At the r2SCAN+rVV10 level, a surface Zr atom (bonded to 6 O, and to O of the adsorbate; 1.1 Å below the adsorbate-free surface's top heavy atom) beside the adsorbed product of the step O-HfCl3* + H2O → O-HfCl2(OH)* + HCl (earlier: HfCl4 binds at O-H and loses Cl as HCl) on hydroxylated m-ZrO2(001) at a bridging OH coverage of 7.5 nm⁻² (coverage 0.93 per nm²) (remark: the product may have lower forms) shows a distance from Zr to its nearest bonded O neighbour of 2.08 Å, a longest Zr–O bond length of 2.28 Å and a surface–adsorbate Zr–O bond length of 2.22 Å.
According to DD-r2SCAN, the complex formed by a Ti substitutional on Hf and a Lu substitutional on Hf in monoclinic HfO2 (P2_1/c) (in its lowest form at each charge) (remark: not checked against measurements) has a relaxation volume at charge -1, Fermi level at the top of the valence band of 1.6 Å^3, a relaxation volume in charge state -1 with the Fermi level at the conduction band minimum of 0.4 Å^3, a dΔE_f/dε for (001) in-plane biaxial strain (positive in tension), q = -1, εF = 0 at the VBM of 1 meV/% and a rate of change of formation energy with axial tensile strain, stress applied along [100] only, charge -1, electron chemical potential at the valence band maximum of -45 meV/%.
According to r2SCAN+rVV10, the etch step Br2(g) → Br (on a further Si) + Br (on the site's own Si), with the surface's Si-Si parted, and Si-H formed (the first reaction of Br2 near the Si-H end group's bond of (*Si)(*SiH)2SiH) on H-terminated Si(110) (one H per surface Si atom) (1.25 nm² cell) (remark: its k-points omit Γ, so the gap may be too wide) has a highest occupied level of the slab relative to the vacuum level before reaction of -5.31 eV and an E_LUMO − E_vac of the slab before reaction of -3.23 eV.
At the r2SCAN molecular dynamics level, one impact of a neutral 25 eV H atom on amorphous SiO2 grafted with 4.1 Si-CH3 per nm² (incident along the normal, on a line that passes 0.98 Å from H 1.2 Å above the top and 1.54 Å from H 1.4 Å above the top, slab at 0 K, depths below the host's highest atom, negative above it) (remark: the slab is thin for this impact; one trajectory, not a mean; a learned potential made the glass) shows an instantaneous depth of the bombarding particle 0.1 fs into the trajectory of -3.88 Å, an instantaneous depth of the bombarding particle 1 fs into the trajectory of -3.25 Å, an instantaneous depth of the bombarding particle 2 fs into the trajectory of -2.63 Å, an instantaneous depth of the bombarding particle 2.9 fs into the trajectory of -2.00 Å, an instantaneous depth of the bombarding particle 3.8 fs into the trajectory of -1.37 Å and an instantaneous depth of the bombarding particle 4.7 fs into the trajectory of -0.75 Å.
According to PBEsol, Y-substituted m-phase Hf0.75Zr0.25O2 (P21/c) with an Y cation fraction of 12.5% and a compensating O-vacancy fraction of 3.12% (stress-free, one quasi-random Hf21Zr7Y4O62 cell) has a mean static k value at fixed strain of 18.5, a lowest principal static dielectric constant at constant strain of 16.0, an intermediate principal component of the static permittivity tensor (clamped) of 18.9 and a greatest principal value of the static relative permittivity tensor at zero strain change of 20.6.
According to r2SCAN, one impact of a neutral 25 eV Ar atom on F-exchanged β-Si3N4(0001) (6.0 NH2 and 6.0 NH per nm², 4.0 NH2→F exchanges per nm²) (incident along the normal, on a line that passes 1.43 Å from F 0.2 Å below the top and 1.64 Å from H 0.8 Å below the top, slab at 0 K, at the moment of the greatest force on the projectile) (remark: not checked against measurements; one trajectory, not a mean) has a potential energy with respect to the substrate at rest and the projectile at infinite separation of 11.42 eV.
At the r2SCAN+rVV10//rev-vdW-DF2 level, SiI2N(CH3)2(ads) on Ti5Si3(0001) with Si/Ti termination (remark: the same calculation in rev-vdW-DF2 missed its lab check; run without spin, with rev-vdW-DF2's change with spin added; the program warned about an electronic state; some starts fell apart, so it may be short-lived) shows a formation energy w.r.t. CH4(g), NH3(g), SiH4(g), HI(g) and H2(g) of -3.52 eV.
According to HSE06 on r2SCAN geometries, a Ga atom (neighbours O at 1.80, 1.82, 1.86 and 1.89 Å; nearest metal Zn at 2.90 Å; 3.65 Å from the defect) at interstitial H (charge +1; as a hydroxyl; nearest metals Ga at 2.6 Å, In at 2.7 Å, In at 2.7 Å, Ga at 3.0 Å and Zn at 3.4 Å) in amorphous-phase InGaZnO4 (remark: such values missed their lab check; a learned potential made the glass; includes a lasting rearrangement of the glass) has a ⁷¹Ga quadrupole coupling constant (C_Q) of 14.3 MHz and an electric field gradient asymmetry parameter of 0.82.
According to rev-vdW-DF2, the splitting of surface-bound SiH2I2 into adsorbed SiH2I and one iodine adatom on the silicon-terminated (111) face of NiSi2 precovered with 7.8 chlorine atoms per square nanometer (1.15 nm² cell) (remark: this method missed its lab check on clean surfaces' barriers; the barrier may be too high, as the path starts above the reactants' lowest state; the surface itself rearranges; the layer rearranges into a higher form than its reference, and a lower one may exist) has an activation energy from the adsorbed reactant of 2.74 eV, an Ea,app (from the gas-phase reactant) of 2.41 eV and a transition-state energy relative to that on the clean surface, both referenced to the gas phase of 2.72 eV.
According to PBEsol on HSE06 geometries, Ca on Y's site next to Ge on Y's site in cubic Y2O3 (Ia-3) (charge +1, spin 1/2, on the Y site with 6 O at a mean 2.28 Å and the Y site with 6 O at a mean 2.28 Å, about C1 symmetry, nucleus: Ca with 6 O at 2.32 to 2.60 Å, part of the defect, 2.38 Å from the atom with the most spin) has a ⁴³Ca nuclear quadrupole coupling constant of -4.21 MHz and an integrated spin magnetization in the atom's Voronoi volume of -0.004 electrons.
At the HSE06 level, one H bound in an O vacancy of amorphous InGaSnZnO (atomic ratio In:Ga:Sn:Zn = 2:1:1:2) (remark: a learned potential made the glass; not checked against measurements; leaves out levels buried in the valence band; some of its traps are shallow in r2SCAN, and may ionise in a larger cell) shows a site-to-site spread (SD) of the occupied defect Kohn-Sham eigenvalue, charge state -1 of 0.38 eV.
At the RPBE//rev-vdW-DF2 level, the reaction N2H4* → NH2NH* + H* on Ir(100) shows an activation energy from the adsorbed reactant of 0.70 eV and an Ea,app (from the gas-phase reactant) of -0.33 eV.
At the rev-vdW-DF2 level, HCOOH* dissociation into HCOO* + H* on the Mo(321) surface at an acac coverage of 1.8 nm⁻² (1.67 nm² cell, acac: acetylacetonate) (remark: this method missed its lab check on clean surfaces' barriers; the layer has a lower arrangement that the search missed) shows an activation energy from the adsorbed reactant of 0.45 eV and a reverse activation barrier from the separately adsorbed products of 2.08 eV.
According to r2SCAN+rVV10, an isolated Cu adatom at the A step of stepped Ti(0001) (square microfacet) (remark: this method missed its lab check on barriers; the program warned about an electronic state) has an activation energy for adatom hopping on the upper terrace of 0.013 eV, a ΔEES for the hopping mechanism, ETS(descent) − ETS(terrace) of 0.739 eV and an excess energy of the exchange-descent transition state over the terrace-diffusion transition state of 0.226 eV.
According to rev-vdW-DF2, H elimination from adsorbed Ru(dmpd)2, Ru(dmpd)2* → Ru(CH3C(CH)CHC(CH2)CH3)(dmpd)* + H*, on Ru(0001) at a CO precoverage of 7.5 nm⁻² (1.59 nm² cell, dmpd: 2,4-dimethylpentadienyl) (remark: this method missed its lab check on clean surfaces' barriers; any barrier to entering the layer is left out) has an Ea,app (from the gas-phase reactant) of -0.85 eV.
At the r2SCAN ΔSCF on r2SCAN+rVV10 geometries level, a Cl atom (bonded to Mo) of intact adsorbed MoO2Cl2 on clean diamond C(100)(2×1), symmetric-dimer reconstruction (coverage 0.99 per nm²) (remark: not checked against measurements; partly dissociated, with a bond stretched by over 18%) shows a ΔBE(Cl 2p3/2) vs. Cl bonded to Mo in MoO2Cl2(g) of -3.02 eV, a Cl 2p3/2 CLS in the initial-state approximation, relative to Cl bonded to Mo in isolated MoO2Cl2 molecules of -1.45 eV and a final-state component ΔE_final of the Cl 2p3/2 shift from Cl bonded to Mo in MoO2Cl2 gas of -1.57 eV.
At the HSE06 level, the complex formed by H in an interstitial position and a Sn substitutional in Ge (at the measured lattice, charge -1, C3v symmetry, local vibrational mode: the highest of 2, mainly a stretch of Ge-H) (remark: the cell may be too small) shows an ω_harm (64-site cell, 1 k-point) of 1452 1/cm.
At the r2SCAN on HSE06 geometries level, a Pd substitutional on Ga in GaN (charge 0, spin 3/2, about C3v symmetry, nucleus: N with 4 Ga at 1.94 to 1.95 Å, 4.92 Å from the atom with the most spin, mean of 3 alike) (remark: in a test radical the isotropic part was over 25% off the all-electron value) shows a ¹⁴N Fermi contact hyperfine constant of 1.15 MHz and a nitrogen-14 anisotropic hyperfine parameter (A∥ − a)/2 of 0.32 MHz.
According to RPBE//rev-vdW-DF2, the reaction SiClI3* → SiI3* + Cl* on Mo/Si-terminated tetragonal MoSi2(110) (remark: not checked against measurements) has a ΔEr (each adsorbed species calculated separately) of -0.58 eV.
According to HSE06, polar orthorhombic (Pca21) HfO2 with Y on 12.5% of the cation sites and W on 6.25% of the cation sites (stress-free, one quasi-random Hf26Y4W2O64 cell) has a mean static k value at fixed strain of 22.8, a κ along the long axis a (static, fixed strain) of 18.8, a clamped static relative permittivity along b of 25.7 and an ε33^S (static, polar axis c) of 23.8.
According to B3LYP-D4/C-PCM, intermediate 2 of the aqueous Si(NH2)F2-N(SiH3)2 + H2F3⁻ reaction (silicon nitride cluster model, Si–N cleavage) (3 further explicit waters, etchant at 1 mol/L, associative path; at this point: adduct) has a Si–N(leaving group) distance of 1.729 Å.
At the PBEsol ΔSCF on r2SCAN+rVV10 geometries level, an I atom (bonded to Zn of the surface; accepting an H bond from O; one of 2 alike) of reacted SiH2I2 (split into SiH2 (on O) and 2 × I (on Zn)) on hydroxylated wurtzite ZnO(0001) with a bridging OH density of 5.6 × 10¹⁴ cm⁻² (coverage 0.92 per nm²) (remark: its lab check passed, but had no case like this; the slab has an unscreened polarization field; the slab's own field lowers the top's lines by roughly 0.2 eV against the substrate's; other products may be lower) shows a BE(I 3d5/2) relative to E_vac of the surface prior to adsorption (single-line experimental calibration) of 622.63 eV.
According to HSE06 (relaxed in HSE06), H interstitial in an amorphous In-W mixed oxide (In:W = 14:1 by moles of metal) (mean over sites, Fermi level at the conduction band minimum, against ½H2) (remark: a learned potential made the glass; not checked against measurements; single trapped electrons weren't searched, and may be lower in hybrids) has a formation energy at charge +1 of -0.98 eV and a formation energy in charge state -1 (hydride configurations only for charge -1) of 1.28 eV.
According to r2SCAN, an In atom (bonded to 5 O; 3.96 Å from the defect) at an O vacancy (charge +2; the missing O was bonded to 1 In and 2 Ga; nearest metals Ga at 1.7 Å, In at 2.4 Å, Ga at 2.9 Å, Ga at 3.0 Å and In at 3.4 Å) in amorphous In-Ga-Zn oxide (In:Ga:Zn = 3:2:1) (remark: such values missed their lab check, which had only other elements; a learned potential made the glass; includes a lasting rearrangement of the glass) has a ¹¹⁵In NQCC (C_Q) of -186 MHz and an electric field gradient asymmetry parameter of 0.68.